oxygen-vacancy–sulfur complex near the interface of an amorphous Al2O3 film on amorphous InGa3Zn2O8, 0.3 Å deep in a-InGa3Zn2O8, measured from interface 1 by hybrid DFT (HSE06) (remark: one site in one model; a metastable level; the glass itself may hold the carrier; includes a wider rearrangement of the stack; this method missed its lab check) => ε(+2/+1) − E_VBM, a-InGa3Zn2O8 2.45 eV